DFT results

According to LDA, orthorhombic copper germanium selenide has a density of states within about 0.2 eV of the Fermi level of 0.145 states/eV per atom.

According to rMS-RPBEl, the (110) surface of SrLaCoH6 (F-43m) (5.1 Å film) has a density of states within about 0.2 eV of the Fermi level of 0.246 states/eV per atom, a spin polarisation near the Fermi level of 99.73 % and a largest spin moment on one atom of 0.788 μB.

At the HSE12s level, a (100) slab of monoclinic TaW₅ (C2/m, No. 12) (thickness t = 19.0 Å) shows a density of states within about 0.2 eV of the Fermi level of 0.414 states/eV per atom.

According to BEEF-vdW, a (110) slab of tetragonal YZr₄Ru₅ (P4/mmm, No. 123) (thickness t = 6.9 Å) has a density of states within about 0.2 eV of the Fermi level of 1.033 states/eV per atom.